Computed values

With DFT (PBEsol), we obtain for TaAlO4 in Cmc21 (at 5 GPa) (remark: doubtful) a CBM effective mass of 2.05 m0.

With DFT (PBE), we obtain for Al5PSb4 in R3m (remark: doubtful: the gap is so narrow that the bands may be inverted) a CBM effective mass of 0.12 m0.

Calculations on A-type Y2O3 in P-3m1 (at 2.5 GPa) with GLLB-SC yield a CBM effective mass of 0.90 m0.

With rev-vdW-DF2, we obtain for GeSc4Te7 in P-3m1 a CBM effective mass of 0.58 m0.

Calculations on Fe2LaAlO6 in R3 with DFT (PBEsol) yield a CBM effective mass of 2.02 m0.

With DFT (PBEsol), we obtain for wurtzite SiC (-2.25% uniaxial strain along [11-20], other dimensions held) a CBM effective mass of 0.35 m0. In the lab, unstrained SiC (α, wurtzite, P63mc) shows an electron mass of 0.6 m_e.

Calculations on InGaO3 in Cm (+3% uniaxial strain along [001]) with DFT-LDA yield a CBM effective mass of 0.18 m0.

Calculations on SnTiBa2O6 in P4/mmm (-2% biaxial strain in the (110) plane) with DFT (PBE) (remark: doubtful) yield a CBM effective mass of 0.70 m0.

Calculations on GeSiC2 in P-4m2 with GLLB-SC yield a CBM effective mass of 0.31 m0.

Calculations on demicheleite-(Br) (BiSBr) in Pnma with r2SCAN+D3(BJ) yield a CBM effective mass of 0.43 m0.

With PW91, we obtain for Zn2SSe in P3m1 (+1% uniaxial strain along [0001]) a CBM effective mass of 0.13 m0.

With r2SCAN meta-GGA, we obtain for TaNbO5 in P2/m (at 20 GPa) a CBM effective mass of 1.03 m0.

Calculations on AlGa3P4 in Pmm2 with r2SCAN meta-GGA (remark: doubtful) yield a CBM effective mass of 0.31 m0.

Calculations on YLiPCl in R3m with DFT-LDA yield a CBM effective mass of 0.76 m0.

Calculations on SrPbZr2O6 in Pmm2 (on the lattice of CaPbZr2O6) with DFT (PBEsol) (remark: doubtful) yield a CBM effective mass of 1.37 m0.

Calculations on TiZrO4 in Pmma (-1.5% uniaxial strain along [010]) with DFT (PBEsol) yield a CBM effective mass of 0.72 m0.